Zn on Al's site next to interstitial H in wurtzite AlN (P63mc) (charge -1, spin 1/2, about Cs symmetry, nucleus: Al with 4 N at 1.87 to 1.90 Å, 4.0 Å from the atom with the most spin) was studied in PBEsol on HSE06 geometries (remark: this charge is never the stable one), where its ²⁷Al quadrupolar coupling constant equals 1.89 MHz and its Voronoi spin population of the atom equals 0.012 electrons. Zr on Al's site next to Zr on Al's site in α-Al2O3 (R-3c) (charge +1, spin 1/2, about D3 symmetry, nucleus: Al with 6 O at 1.83 to 2.01 Å, 3.51 Å from the atom with the most spin, mean of 6 alike) was studied in HSE06, where its ²⁷Al quadrupolar coupling constant equals -3.73 MHz, its electric field gradient asymmetry parameter equals 0.74 and its Voronoi spin population of the atom equals 0.001 electrons.